When Be substituting for Hf in monoclinic hafnia (P2<sub>1</sub>/c) (charge -1, spin 1/2, about C1 symmetry, nucleus: Hf with 7 O at 2.02 to 2.34 Å, 2.11 Å from the atom with the most spin) is calculated with r2SCAN on HSE06 geometries (remark: this charge is never the stable one), the net spin on the atom (in its Voronoi cell) is -0.013 electrons.

We ran r2SCAN on HSE06 geometries on a defect pair of Be substituting for Si and Mg substituting for Si in 4H-silicon carbide (4H polytype, charge -1, spin 1/2, on the hexagonal site of Si and the hexagonal site of Si, about C1 symmetry, nucleus: C with 1 Be at 1.78 Å, 2 Si at 1.86 Å and 1 Mg at 2.19 Å, 3.6 Å from the atom with the most spin) (remark: may be spin-contaminated) and found that its net spin on the atom (in its Voronoi cell) is 0.201 electrons.